At the HSE06 level, LiPa2RbTe5 (I4/mcm) shows a computed E_gap of 0.20 eV.

At the HSE06 level, CrMnO6Sr2 (P4/mmm) shows a computed E_gap of 0.88 eV.

At the r²SCAN+rVV10 level, K2LaNpTe4 (P2/m) shows a computed E_gap of 0.96 eV.

According to GW (G0W0 from HSE06), Ag2CuS4Sb (I-42m) has a computed E_gap of 0.99 eV.

At the GW (G0W0 from r²SCAN) level, Ag3As2O8Sc (C2/m) shows a computed E_gap of 3.43 eV.

According to G0W0 from r²SCAN, CuGa3K2Se6 (C2/c) (after r2SCAN+rVV10 structural relaxation) has a computed E_gap of 2.72 eV.

At the HSE06 level, O9Ra3Re2 (R-3m) shows a computed E_gap of 0.39 eV.

At the G0W0 from r²SCAN level, AgAsSe2 (R-3m) (single point on the r2SCAN geometry) shows a computed E_gap of 0.37 eV. Experimentally, AgAsSe2 (rocksalt (B1), Fm-3m) has a band gap of 0.9 eV.

According to GW (G0W0 from r²SCAN), BaAgNiF6 (C2) (remark: A quasiparticle's weight comes out beyond what a band edge can have, so the gap is doubtful) has a computed E_gap of 1.34 eV.

At the HSE06 level, CuMgS4Zn2 (I-42m) shows a computed E_gap of 0.49 eV.

According to G0W0 from r²SCAN, BiO12Pb3V3 (Cc) (single point on the r2SCAN geometry) has a computed E_gap of 4.15 eV.

According to HSE06, CrK2NpSe4 (P2/m) has a computed E_gap of 0.34 eV.

According to r²SCAN+U, HfMoO6Sr2 (P2_1/c) has a computed E_gap of 1.55 eV.

According to GW (G0W0 from r²SCAN), B2O6U (C2/c) has a computed E_gap of 5.47 eV.

At the HSE06 level, H6MnNa3 (Fm-3m) shows a computed E_gap of 2.49 eV.

According to GW (G0W0 from r²SCAN), La2O9Si3 (P6_3/m) has a computed E_gap of 7.14 eV.

According to PBEsol with Hubbard-I f levels, NaP2S6Sm (P2_1/c) (single point on the r2SCAN geometry) has a computed E_gap of 2.00 eV.

At the HSE06 level, Al2La3NiO9 (P-3m1) shows a computed E_gap of 1.09 eV.

According to HSE06, a substitutionally disordered alloy of Cu0.25Mg0.75O (Fm-3m) has a computed E_gap of 3.06 eV.

At the G0W0 from PBE level, CsCuS6 (P-1) (after r2SCAN+rVV10 structural relaxation) shows a computed E_gap of 2.12 eV. In the lab, it shows a band gap of 2.2 eV.

At the HSE06 level, AgCuF3 (Imma) shows a computed E_gap of 2.93 eV.

According to HSE06, Ba3NaO6Pd (R-3c) has a computed E_gap of 0.58 eV.

According to HSE06, KCa2PuBr8 (P2/m) has a computed E_gap of 3.38 eV.

According to HSE06, AsMnO6Sr (P312) has a computed E_gap of 0.22 eV.